Calculated properties

| Formula | Space group | System | Functional | Remark | Result |
|---|---|---|---|---|---|
| monoclinic TiS₂I₂ | C2/m | neutral Ti on the I site, 30-atom simulation cell, with respect to the elemental phases | rVV10 | doubtful | E_form 1.97 eV |
| monoclinic tungsten diphosphide | C2/m | Ag-on-W substitution, 6.25% Ag substitution | r2SCAN+SOC | - | DOS near E_F (about ±0.4 eV) 0.326 states/eV per atom |
| monoclinic Mg₂VBr₆ | C2/m | two-dimensional structure, layer count 2 | TASK | - | electron affinity χ 3.14 eV |
| (001)-oriented orthorhombic LaPtGe₂ surface | Cmcm | 6.6 Å thin film | HSE06 hybrid DFT | doubtful: it includes the strain energy of another functional's geometry | E_surf 1.11 J m-2 |
| nickel disulfide | - | film, in (100) orientation,, approx. thickness 9 Å, Te instead of the outermost S | DFT (PBEsol) | - | DOS near E_F (about ±0.2 eV) 0.664 states/eV per atom |
| tetragonal Ti₂CoCu₂ | I4/mmm | - | r2SCAN meta-GGA | - | DOS near E_F (about ±0.4 eV) 0.950 states/eV per atom |
| (101)-oriented tetragonal MgSc₃Fe₂ surface | P4/mmm | 11.9 Å thin film | HSE06 hybrid DFT | - | net magnetization 0.63 μ_B/atom |
| (010)-oriented orthorhombic Zr₂CrN₃ surface | Immm | 9.0 Å thin film | optPBE-vdW | - | vacuum work function 2.94 eV |